{"formula": "Cl_O in a-InGaZnO4 (cooling rate 270 K/ps)", "case": "3-fold O site, pre-defect distances 1.82/1.84 Å to Ga and 2.31 Å to In", "xc": "HISS", "remark": "a learned potential made the glass; not checked against measurements; one site in one model; may include the glass's own relaxation; includes a lasting rearrangement of the glass", "(+/-) defect level below the bottom of the conduction band [eV]": 0.17}
{"formula": "oxygen vacancy (V_O) in amorphous indium gallium oxide with In:Ga = 1:5", "case": "180-atom cell, configuration 3", "xc": "HSE06 (relaxed in HSE06)", "remark": "a learned potential made the glass; not checked against measurements; the RPA puts such levels lower in energy", "trap depth below EC of the (+2/0) level, with the energetically preferred site taken for each charge [eV]": -0.06}
{"formula": "interstitial O in amorphous In-Ga-Zn oxide (In:Ga:Zn = 3:2:1)", "case": "at a site where it rests at charge 0 as a peroxide ion, with O bonded to Ga at 1.93 Å, In at 2.28 Å, and O bonded to In at 2.25 Å", "xc": "HSE", "remark": "a learned potential made the glass; not checked against measurements, and a related check on crystals missed; a single hole may be bound too weakly; one site in one model; includes a lasting rearrangement of the glass; a lower form of another sort isn't counted", "(0/-) defect level below the bottom of the conduction band [eV]": -0.21, "(0/-) defect level above the top of the valence band [eV]": 2.71}
{"formula": "F_O in amorphous Ga-Zn oxide (Ga:Zn = 2:1)", "case": "at the oxygen site whose three bonds to gallium measured 1.89, 1.93 and 1.96 Å before defect formation", "xc": "HSE", "remark": "a learned potential made the glass; not checked against measurements; one site in one model; includes a lasting rearrangement of the glass", "(+/-) defect level below the bottom of the conduction band [eV]": -0.02}